Simulation summary

Q: What does r2SCAN give for Zn_Ga^0 (site 2 of 3) in tetragonal Ca-Zn-Ga-Al compound Ca2Zn3Ga4Al in P-4m2, No. 115 (40-atom supercell)?
A: The electronic DOS in a window of about ±0.4 eV centered on the Fermi energy is 0.269 states/eV per atom.

Q: What does r2SCAN give for v_I^0 (site 2 of 4) in monoclinic thallium aluminum iodide (TlAlI4) in P21/c, No. 14 (24-atom supercell)?
A: The average outward displacement of the defect's nearest neighbors is -0.259 Å and the largest displacement magnitude among host-lattice atoms is 0.581 Å.

Task: estimate the HSEsol result for ZrTiAs in I4/mmm.
Answer: volume per atom 17.1 Å^3/atom

Q: What does r2SCAN give for monoclinic Ag-In-Sn compound Ag2In5Sn in Cm, No. 8?
A: The calculated energy gap is 0.00 eV.

Q: What does SCAN give for Zr_Ta (site 1 of 2) in monoclinic lanthanum yttrium tantalum oxide (LaYTa2O8) in C2, No. 5 (sublattice concentration 1/4) (remark: doubtful: it includes the strain energy of another functional's geometry)?
A: The substitution energy is 1.29 eV.

Q: What does PBEsol+D3 give for a neutral In-on-P antisite (site 5 of 5) in In2Al3P5 in Cm (30-atom cell, from the pure elements) (remark: doubtful: it includes the strain energy of another functional's geometry)?
A: The defect formation energy is 3.91 eV.

Q: What does LDA give for a nanosheet of rhombohedral Ta2BSe2 in R-3m, No. 166 (3-layer stack)?
A: The WF is 5.42 eV.

Task: estimate the HISS+SOC result for a (110) slab of monoclinic magnesium cadmium selenide (MgCd2Se3) in C2/m, No. 12 (thickness t = 11.2 Å).
Answer: CBM depth below vacuum 3.67 eV

Q: What does PBEsol give for a (010) slab of monoclinic SrCO3 in P21/m, No. 11 (thickness t = 10.1 Å)?
A: The surface energy is 0.70 J m⁻².

Task: estimate the r2SCAN result for a (100) slab of orthorhombic TaMo3CN in Imm2, No. 44 (thickness t = 8.5 Å).
Answer: calculated energy gap 0.00 eV

Q: What does AM05 give for Ir substituting for Ta in LaTaO4 in Cmc21 (1 in 4)?
A: The calculated electronic gap between occupied and empty levels is 0.252 eV.

Q: What does LDA give for a neutral Li interstitial in Hg2TeBr3 in P21/c (24-atom cell, from the pure elements) (remark: doubtful: it includes the strain energy of another functional's geometry)?
A: The defect formation energy is -1.59 eV.

Q: What does HSE06 give for Bi_Ge in monoclinic CaTiGeO5 in C2/c, No. 15 (sublattice concentration 1/4)?
A: The calculated width of the largest electronic gap close to E_F is 1.502 eV, the calculated electronic gap between occupied and empty levels is 1.417 eV, the net μ_spin per cell is 1 μB and the maximum local spin moment is 0.310 μB.

Task: estimate the mTASK result for a (010) slab of orthorhombic zinc titanium oxide (ZnTiO3) in Cmc21, No. 36 (thickness t = 20.5 Å).
Answer: CBM depth below vacuum 2.58 eV

Q: What does optB88-vdW give for a neutral As vacancy in HfTiAsP in P63mc (32-atom cell, from the pure elements) (remark: doubtful: it includes the strain energy of another functional's geometry)?
A: The defect formation energy is 3.50 eV.

Q: What does HSE06 give for Ni_P (site 3 of 4) in black ZnP2 (sublattice concentration 1/16) (remark: doubtful: it includes the strain energy of another functional's geometry)?
A: The substitution energy is 2.35 eV.